DFT results

According to r²SCAN+rVV10, the reaction C6H6O3P* + H* → C6H6 + HO3P* at a full inhibitor layer of phenylphosphonic acid (bound by PhPO3H2 + OH* → PC6H5O3* + H* + H2O; 3.3 per nm²) on amorphous HfO2 with 6.7 OH per 100 Å² of surface (1.19 nm² of surface per supercell) (remark: this method missed its lab check on layers' densities and losses; one patch of a glass that a learned potential made; other bonds change too) has a reaction energy with products adsorbed of 2.16 eV, a ΔE_rxn (separated products) of 2.76 eV and an energy of desorption of the volatile product of 0.60 eV.
At the rev-vdW-DF2//r²SCAN+rVV10 level, the reaction [C6H8]H* + RuO4 → [C6H8]ORuO2(OH)* at a full inhibitor layer of 1-hexyne (bound by BuCCH → C6H9* + ½ H2; 6.3 per nm²) on Ru (0001), bare (1.57 nm² of surface per supercell) (remark: not checked against measurements) shows an E(adsorbed products) − E(separated reactants) of -1.27 eV.
According to r²SCAN+rVV10, the reaction HfCp(OMe)3 → Hf(C5H5)(OMe)2* + OMe* (HfCp(OMe)3 = (cyclopentadienyl)trimethoxohafnium) at a full inhibitor layer of acetylacetone (enol) (bound by Hacac → C5H7O2* + ½ H2; 2.7 per nm²) on Cu (111), bare (1.48 nm² of surface per supercell) (remark: not checked against measurements; a product has no bond to the surface, and might desorb; the inhibitors move aside, over an unknown barrier) has an E(adsorbed products) − E(separated reactants) of -0.80 eV.
According to HSE06-D3(BJ)//r²SCAN+rVV10, the reaction F* + Hf(NEtMe)4 → NEtMe* + HfF(NEtMe)3 (Hf(NEtMe)4 = tetrakis(ethylmethylamido)hafnium) on a-SiO2 surface covered with fluorine at 4.1 atoms/nm² (1.45 nm² of surface per supercell) (remark: not checked against measurements; one patch of a glass that a learned potential made; the slab has a lower form) has an E(adsorbed products) − E(separated reactants) of -1.25 eV, a ΔE, separated reactants → separated products of -0.72 eV and an energy of desorption of the volatile product of 0.54 eV.
According to r²SCAN+rVV10, the reaction HfCl4 → HfCl3* + Cl* at a full inhibitor layer of CF3C2H4SH (bound by CF3C2H4SH → C3H4SF3* + ½ H2; 6.1 per nm²) on bare W(110) (1.48 nm² cell) (remark: not checked against measurements; a product has no bond to the surface, and might desorb; includes a rearrangement of the surface; the inhibitors move aside, over an unknown barrier) has an E(adsorbed products) − E(separated reactants) of 0.47 eV.